First-principles data

[PET-MAD-S 1.6 (machine-learned potential)] orthorhombic In3GaPSb3 [Amm2, no. 38]: volume = 31 Å³ per atom